First-principles data

| Compound | System | Theory | Remark | Result |
|---|---|---|---|---|
| an antiparallel bilayer of SnSe2 on ZrSe2 in AbC BaC stacking | sites lettered from the bottom, anions in capitals, strained to a common lattice | optB86b-vdW | not checked against measurements; sensitive to the choice of valence shells | total energy minus that of the AbC AcB-stacked structure 15.22 meV per unit cell; interlayer spacing d (between the facing atomic planes) 3.092 Å |
| double-layer ZrSe2 with a 180° interlayer rotation and atomic planes stacked AbC CbA from bottom to top | +2% in-plane biaxial strain, sites labeled bottom to top, uppercase for anions and lowercase for cations | HSE06-D3(BJ) on r2SCAN+rVV10 geometries | not checked against measurements; sensitive to the layer spacing, which this method didn't relax | total energy minus that of the AbC AcB-stacked structure 117.86 meV per unit cell |
| antiparallel bilayer of PtSe2 on SnS2 with its upper layer shifted 5/6 of the cell's long diagonal from AbC CbA stacking | sites lettered from the bottom, anions in capitals, strained to a common lattice, AbC AcB is at 1/3 | r2SCAN+rVV10 | not checked against measurements | total energy minus that of the AbC AcB-stacked structure 55.36 meV per unit cell; interlayer spacing d (between the facing atomic planes) 3.510 Å; potential step ΔV (upper minus lower vacuum) -57.3 mV |
| antiparallel bilayer of SnS2 on HfS2 in AbC CbA stacking | anion positions in capital letters, lowest plane first, strained to remove the lattice mismatch | r2SCAN+rVV10 | not checked against measurements | total energy minus that of the AbC AcB-stacked structure 71.02 meV per unit cell; interlayer spacing d (between the facing atomic planes) 3.667 Å; potential step ΔV (upper minus lower vacuum) 61.8 mV |